Simulation summary

crystal & system & functional & remark & result \\
\hline
hydroxylated α-cristobalite SiO$_2$(101) (single silanols, 4.9 OH/nm²) & band of the Si-O stretch of OH bonded to Si (mixed with the motion of the slab's own bonds; one mode per cell) at the reacting site after the step O-HfCl3* + H2 → O-HfHCl2* + HCl (earlier: HfCl4 binds at O-H and loses Cl as HCl), cell covering 1.6 square nanometres & r2SCAN+rVV10 & the product may have lower forms & average length of the stretching bonds 1.634 angstrom; interatomic force constant along the bond axis, from the Cartesian Hessian 25.3 eV/Å²; contrib. of named motion to band 72 % \\
AlN(10$\bar{1}$0) surface with each top-layer Al capped by one NH$_2$ and each top-layer N by one H & band of the Al-N stretch of NH2 bonded to Al and Hf (mixed with the antisymmetric Al-N stretch of NH bonded to three Al; one mode per cell) at the reacting site after the step N-H* + HfCl4 → N-HfCl3* + HCl, cell covering 0.9 square nanometres & DFT (PBEsol) & the product may have lower forms & average length of the stretching bonds 1.915 angstrom \\
bare Ru(0001) & band of the antisymmetric In-C stretch of CH3 bonded to In (one mode per cell) at the reacting site after the step InMe3 → InMe2* + Me*, 1.0 nm² cell & DFT (PBEsol) & the product may have lower forms & average length of the stretching bonds 2.181 angstrom \\
adsorbate-free W(110) & band of the antisymmetric C-H stretch of CH3 bonded to C (the lower in wavenumber of 2 such; 2 modes per cell) at the reacting site after the step Ru(dmbd)(CO)3 → Ru(dmbd)(CO)2* + CO* (dmbd = 2,3-dimethylbutadiene), cell covering 1.1 square nanometres & DFT (PBEsol) & the product may have lower forms & average length of the stretching bonds 1.106 angstrom \\
clean InP(110) & band of the C-H stretch of CH3 bonded to N (the higher in wavenumber of 2 such; one mode per cell) at the reacting site after the step SiMe3(NMe2) → SiMe3* + NMe2*, cell covering 1.5 square nanometres & DFT (PBEsol) & the product may have lower forms & average length of the stretching bonds 1.113 angstrom \\
clean 2×1-reconstructed Si$_{0.5}$Ge$_{0.5}$(001) surface & band of the Si-B stretch of BH2 bonded to Si (one mode per cell) at the reacting site after the step BH3(g) → BH2* + H* (at the two atoms of one dimer (bare Si and bare Si)), cell covering 2.5 square nanometres & r2SCAN+rVV10 & the product may have lower forms & average length of the stretching bonds 1.945 angstrom; interatomic force constant along the bond axis, from the Cartesian Hessian 13.1 eV/Å² \\
β-Si3N4(0001) with 6.0 NH2 and 6.0 NH per nm² & band of the Si-N stretch of NH2 bonded to Hf and Si (the lower in wavenumber of 2 such; one mode per cell) at the reacting site after the step N-H* + N-Hf(NH2)3* → (N)2Hf(NH2)2* + NH3 (earlier: HfCl4 binds at N-H and loses Cl as HCl, then NH3 replaces the grafted group's Cl with NH2, releasing HCl (three times)), 1.5 nm² cell & rev-vdW-DF2 & the product may have lower forms & average length of the stretching bonds 1.794 angstrom \\
amorphous InGaZnO$_4$ with a surface OH density of 6.9 nm⁻² & band of the Si-O stretch of O bonded to Ga and Si (one mode per cell) at the reacting site before the step O-SiH2(NEt2)* + H2O → O-SiH2(OH)* + HNEt2 (earlier: SiH2(NEt2)2 binds at O-H and loses NEt2 as HNEt2), cell covering 1.2 square nanometres & DFT (PBEsol) & one small patch, and a learned potential made the glass & average length of the stretching bonds 1.633 angstrom \\
hydroxylated monoclinic HfO2(-111), with 2.3 terminal OH and 2.3 bridging OH per nm² & band of the antisymmetric Mo-C stretch of C bonded to Mo and O (the lower in wavenumber of 2 such; 2 modes per cell) at the reacting site after the step Mo(CO)6 → Mo(CO)5* + CO, 1.3 nm² cell & r2SCAN+rVV10 & the product may have lower forms & average length of the stretching bonds 2.073 angstrom; interatomic force constant along the bond axis, from the Cartesian Hessian 2.4 eV/Å²; contrib. of named motion to band 64 % \\
adsorbate-free Ge(100) with tilted dimers in a p(2×2) arrangement & band of the C-C stretch of CH3 bonded to C (mixed with the N-C stretch of CH3 bonded to N; the 2nd highest in wavenumber of 3 such; 2 modes per cell) at the reacting site after the step Hf(NEtMe)4 → Hf(NEtMe)3* + NEtMe*, cell covering 1.3 square nanometres & DFT (PBEsol) & another conformer than in r2SCAN+rVV10; the product may have lower forms & average length of the stretching bonds 1.519 angstrom \\
adsorbate-free Rh(111) & band of the antisymmetric Ti-Cl stretch of Cl bonded to Rh and Ti (one mode per cell) at the reacting site before the step TiCl3* → TiCl2* + Cl* (earlier: TiCl4 dissociates at its bond to Cl), cell covering 1.0 square nanometres & DFT (PBEsol) & - & average length of the stretching bonds 2.299 angstrom \\
Si(100)-(2×1), with one NH2 and one H on each dimer, and every NH2 on the same side of the row & band of the Si-N stretch of NH bonded to Hf and Si (one mode per cell) at the reacting site after the step N-H* + Hf(NEtMe)4 → N-Hf(NEtMe)3* + HNEtMe, 1.2 nm² cell & DFT (PBEsol) & the product may have lower forms & average length of the stretching bonds 1.728 angstrom \\
adsorbate-free Mo(110) & band of the Al-C stretch of CH3 bonded to Al (one mode per cell) at the reacting site after the step AlHMe2 → AlMe2* + H*, cell covering 1.1 square nanometres & DFT (PBEsol) & the product may have lower forms & average length of the stretching bonds 1.961 angstrom \\
adsorbate-free Cu(110) & band of the antisymmetric N-C stretch of CH3 bonded to N (mixed with the rock of CH3 bonded to N; one mode per cell) at the reacting site after the step SiMe3(NMe2) → SiMe3* + NMe2*, cell covering 1.1 square nanometres & r2SCAN+rVV10 & the product may have lower forms & average length of the stretching bonds 1.462 angstrom; interatomic force constant along the bond axis, from the Cartesian Hessian 18.6 eV/Å²; contrib. of named motion to band 66 % \\